DFT results

Q: What does r2SCAN + spin-orbit coupling give for BaAg2ZnF6 in P21/c?
A: The magnitude of the valence-band spin splitting is 0.00 meV, the spin-splitting parameter α of the valence band is 0.00 eV Å, the spin-orbit-induced spin splitting in the conduction band is 0.00 meV and the spin-splitting parameter α of the conduction band is 0.00 eV Å.